{"compound": "orthorhombic Pt3Al5", "space_group": "No. 65", "system": "in the Pt3Cu5 lattice", "method": "HISS", "theoretical band gap [eV]": 0.00}
{"compound": "triclinic C10H2F4O2S", "space_group": "No. 2", "system": "under 4 GPa pressure", "method": "rVV10", "lowest optical phonon at the zone centre (negative if imaginary) [cm⁻¹]": 74.21}